Computed values

Crystal & Space group & Case & Functional & Formation energy [eV] \\
\hline
Sr3Hf2O7 & Cmc21 & neutral O vacancy, O-rich & DFT (r2SCAN) & 6.73 \\
BiAsTe$_3$ & Fdd2, orthorhombic & $\mathrm{V_{Bi}}^{×}$ defect, Bi-rich & r²SCAN+rVV10 & 2.20 \\